Calculated properties

[PBEsol] AgAlSeS [I2₁2₁2₁], under biaxial strain of -3% in the (001) plane: calculated VBM–CBM gap = 1.48 eV